When Ta11CrGe24 (C222) is calculated with r²SCAN, the shear modulus is 111 GPa and the Young's modulus is 270 GPa.
When B2Mn5Si (I4/mcm, #140) is calculated with r²SCAN, the shear modulus is 135 GPa and the Young's modulus is 318 GPa.
When CLa3Sb (Pm-3m, #221) is calculated with r²SCAN+rVV10, the shear modulus is 43 GPa and the Young's modulus is 106 GPa.
When P2ScTi (R-3m, #166) is calculated with r²SCAN+rVV10, the shear modulus is 80 GPa and the Young's modulus is 197 GPa.
We ran r²SCAN+U on Ge7O20V3 (Cmmm, #65) and found that its shear modulus is 149 GPa and its Young's modulus is 374 GPa.
We ran r²SCAN on Ge2Ni2Tb (I4/mmm, #139) and found that its shear modulus is 55 GPa and its Young's modulus is 145 GPa.
We ran r²SCAN+rVV10 on FO27S4TcTe7 (P1, #1) and found that its shear modulus is 19 GPa and its Young's modulus is 47 GPa.
When Li2Sr2ScAlN4 (P21) is calculated with r²SCAN, the shear modulus is 58 GPa and the Young's modulus is 144 GPa.
When C2UZr (Fd-3m, #227) is calculated with r²SCAN, the shear modulus is 118 GPa and the Young's modulus is 286 GPa.
We ran r²SCAN on K2Ca4Si8O21 (P-1) and found that its shear modulus is 41 GPa and its Young's modulus is 104 GPa.
We ran r²SCAN+rVV10 on CdClHO (R-3m, #166) and found that its shear modulus is 15 GPa and its Young's modulus is 39 GPa.
When Ag4GaO12Ta3 (P2_1/m, #11) is calculated with r²SCAN, the shear modulus is 86 GPa and the Young's modulus is 225 GPa.
We ran r²SCAN on NiSc4Si8 (Pmm2, #25) and found that its shear modulus is 77 GPa and its Young's modulus is 184 GPa.
When N5Na2Y2Zr2 (P-3m1, #164) is calculated with r²SCAN+rVV10, the shear modulus is 35 GPa and the Young's modulus is 94 GPa.
We ran r²SCAN+rVV10 on Tb5Ag2Sb (I4/mcm) and found that its shear modulus is 25 GPa and its Young's modulus is 66 GPa.
We ran r²SCAN on CsTaF6 (R-3) and found that its shear modulus is 7 GPa and its Young's modulus is 18 GPa.